Computed values

We ran DFT (PBE) on an ultrathin sheet of GeSb2SeTe3 (remark: doubtful) and found that its VBM depth below vacuum is 4.42 eV.

When neutral H_i in fluorite-type strontium difluoride (24-site supercell, μ_F at the F-rich limit) is calculated with DFT-LDA (remark: doubtful: it includes the strain energy of another functional's geometry), the formation energy E_f is 2.23 eV.

When In2NCl (Pmn2_1) is calculated with PBE+D3(BJ), the formation enthalpy is -0.17 eV atom⁻¹.

We ran DFT (PBE) on the (010) surface plane of CuCoSi2 (Pmn2_1) (10.4 Å thick film) and found that its near-Fermi-level density of states (DOS, window half-width ≈ 0.2 eV) is 0.417 states/eV per atom.

When the (010) surface plane of Sc2InBN4 (Cm) (3.4 Å thick film) is calculated with DFT (PBE) (remark: doubtful: the cells may differ in a second way, such as a distortion that only some of them made, so their differences needn't come from the stated change), the calculated minimum vertical band gap is 1.913 eV.

When the (10-10) surface plane of ZnPbSSe (P6_3mc) (3.4 Å thick film) is calculated with r2SCAN meta-GGA, the VBM depth below vacuum is 5.43 eV.

When W_Ta in TaAlN2O (Cc) (1/6 substitution) is calculated with PBE0 (remark: doubtful), the calculated largest gap near EF is 2.396 eV.

When the (100) surface plane of Si2CGe (Pmn2_1) (8.5 Å thick film) is calculated with DFT (PBE), the calculated minimum vertical band gap is 0.776 eV.

When an ultrathin sheet of ordered W0.5Mo0.5Se2 (C2/m) (1-layer) is calculated with DFT-LDA, the VBM depth below vacuum is 5.72 eV.

We ran PET-MAD-S 1.6 (machine-learned potential) on Pb6S3Se2Te (C2/m) and found that its bulk modulus B0 is 37 GPa.

We ran DFT (PBEsol) on the (110) surface of zinc-blende InSb (F-43m) (6.9 Å film) and found that its surface energy is 0.47 J/m^2.

When SnHgSr2 (I4/mmm) is calculated with HSE06@PBE, the calculated band gap Eg is 0.51 eV.

When ZnSnSe2 (R3m) is calculated with r2SCAN+D3(BJ), the calculated minimum vertical band gap is 0.662 eV.

We ran DFT (PBEsol) on neutral V_As (site 5 of 6) in Al3Ga2InAs6 (Pm) (24-atom cell, μi = μi(pure element)) (remark: doubtful) and found that its formation energy E_f is 2.42 eV.

We ran PET-OMat-S (machine-learned potential) on an ultrathin sheet of orthorhombic palladium disulfide (1-layer) (remark: doubtful: it includes the strain energy of another functional's geometry) and found that its formation enthalpy is -0.30 eV atom⁻¹.

We ran revPBE on the (11-20) surface plane of sudburyite (palladium monoantimonide) (P6_3/mmc) (6.1 Å thick film) and found that its electron work function is 4.31 eV.

When a neutral O vacancy (site 2 of 6) in Al3GaO6 (Cm) (30-atom cell, from the pure elements) is calculated with r2SCAN+D3(BJ)-ATM (remark: doubtful: it includes the strain energy of another functional's geometry), the formation energy E_f is 6.50 eV.

We ran HSE06@PBE on GeO2 (germanium oxide) (I4_1/amd) and found that its calculated largest gap near EF is 3.705 eV and its calculated energy of the lowest unoccupied state relative to the highest occupied state is 3.705 eV. In the lab, GeO2 (rutile, P42/mnm) shows a band gap of 4.68 eV.

When Na2GeS3 (Cmc2_1) is calculated with r2SCAN meta-GGA, the calculated density is 2.395 g/cm3, the mean nearest-neighbor separation is 2.389 angstrom, the unit-cell parameter a is 13.15 angstrom, the cell length b is 7.730 angstrom, the cell length c is 5.862 angstrom and the mean Na–neighbor distance (4 nearest neighbors) is 2.812 angstrom. Experiment gives Na2GeS3 (monoclinic, P21/c) a density of 2.6 g/cm³ (calculated from lattice parameters, X-ray).

We ran DFT-LDA on Y4PS3 (Pm-3m) (remark: doubtful) and found that its mixing energy relative to YS and YP in the Fm-3m structure is -40.93 meV/atom.

We ran HSE06@PBE on In3P2As (I-4m2) and found that its calculated largest gap near EF is 0.922 eV and its calculated energy of the lowest unoccupied state relative to the highest occupied state is 0.922 eV.

When ScInO3 (R3c) is calculated with DFT (PBE), the cell volume per atom is 12.6 Å³/atom.

When Zr2SeTe3 (P3m1) is calculated with r2SCAN meta-GGA, the near-Fermi-level density of states (DOS, window half-width ≈ 0.4 eV) is 0.290 states/eV per atom.

When the (11-20) surface plane of Al2GaIn2As5 (R3m) (4.2 Å thick film) is calculated with DFT (PBE), the mean nearest-neighbor separation is 2.486 angstrom, the film thickness measured between the outermost atomic centers is 2.935 angstrom and the minimum atomic pair distance r_min is 2.420 angstrom.